Computed values

- Cd2 Hf1 in Fd-3m, No. 227: vdW-DF-C09 Poisson's ratio (Voigt–Reuss–Hill average) 0.291, polycrystalline longitudinal elastic wave velocity vl 4.073 km/s, vt (polycrystal) 2.209 km/s, elastic Debye temperature θD 269.4 K
- In1 Se1 in R3m, No. 160: DFT (LDA) volume 28.2 Å³/atom
- GaAlO3 in Cm: DFT-PBE electron effective mass m* 0.31 mₑ
- Ga2 In1 O6 Sc1 in R3, No. 146, +1.6% (0001) biaxial strain: MACE-MPA-0 (machine-learned potential) volume 11.4 Å³/atom
- Cu2 Rb2 Se1 Te1 in P4mm, No. 99: DFT-r2SCAN density 5.142 g/cm^3, average nearest-neighbor distance 2.912 Å, a-axis lattice constant 4.537 Å, c-axis lattice parameter 7.917 Å, ⟨dNN⟩ (Rb site, 9-fold coordination) 3.523 Å
- Mo1 N2 Ti1 in P6_3/mmc, No. 194, +2% (0001) biaxial strain: DFT (LDA) strain perpendicular to the (0001) plane -0.972 %
- Hf1 O2 in P4_2/nmc, No. 137: DFT-PBE (remark: doubtful) average nearest-neighbor distance 2.081 Å
- Hg2 S1 Se1 in R-3m, No. 166: DFT (LDA) ΔHf -0.13 eV per atom